First-principles data

r2SCAN+rVV10//rev-vdW-DF2 run on CHCHCHCHC adsorbed on Si/Ti-terminated C54-TiSi2(131) (axes a < b < c) (remark: the same calculation in rev-vdW-DF2 missed its lab check) finished: formation energy (against CH4(g) and H2(g)) = 5.35 eV
DFT-r2SCAN run on interstitial O near the interface of amorphous HfO2 on amorphous In2O3, 1.0 Å into the amorphous In2O3 from interface 1, bonded to 1 Hf + 2 In at charge +2, bonded to 2 Hf + 2 In at charge -2, Fermi level at the VBM of amorphous In2O3, against O2 molecules (remark: one site in one model; the defect moves or rebonds away from this site; not converged with the cell's size; not checked against measurements) finished: formation energy (charge 0) = 0.80 eV
rev-vdW-DF2 run on SiH₃ adsorbed on a Ni/Si-terminated NiSi(111) slab already carrying 1.3 iPr-amd per nm², 1.54 nm² cell, iPr-amd: N,N'-diisopropylacetamidinate (remark: this method missed its lab check on clean surfaces) finished: formation energy (against SiH4(g) and H2(g)) = -0.75 eV
r2SCAN+rVV10//rev-vdW-DF2 run on Ni(cyclo[CCHCHCHCH])(CH₂CHCH₂)* on Al-terminated Ni₂Al₃(101̄1) (remark: the same calculation in rev-vdW-DF2 missed its lab check; an adsorbate's ring lies on the surface, and has nearly left its metal) finished: formation energy (against Ni(s), CH4(g) and H2(g)) = 7.50 eV
DFT-HSE06 run on Ge_Si defect near the interface between amorphous SiO₂ and the amorphous InGaZnO₄ beneath it, 2.4 Å into the amorphous SiO2 from interface 2, at a site bonded to 4 O, Fermi level at the VBM of amorphous InGaZnO4, against Ge and Si (remark: one site in one model; not checked against measurements) finished: formation energy (charge 0) = 3.67 eV
optB88-vdW//rev-vdW-DF2 run on Hf(HCl)(NH₂)Cl adsorbate on the Hf/N-terminated HfN(100) facet (remark: the same calculation in rev-vdW-DF2 missed its lab check; some starts fell apart, so it may be short-lived) finished: formation energy (against Hf(s), HCl(g), NH3(g) and H2(g)) = -4.03 eV
HISS run on V_P near the HfO₂/InP(001) interface with In termination, 8.0 Å into the InP from interface 1, the upper cation-terminated (001) face of InP against HfO2, at a site bonded to 4 In, Fermi level at the VBM of InP, against black P (remark: one site in one model; not checked against measurements) finished: formation energy (charge 0) = 3.38 eV, formation energy (charge -1) = 4.60 eV
RPBE//rev-vdW-DF2 run on adsorbed H atom on the Si-terminated (112) surface of tetragonal MoSi₂ carrying 1.8 preadsorbed C₆H₆ per nm², 1.65 nm² cell (remark: the same calculation in rev-vdW-DF2 missed its lab check on clean surfaces; an adsorbed state may be short-lived) finished: formation energy (against H2(g)) = -0.29 eV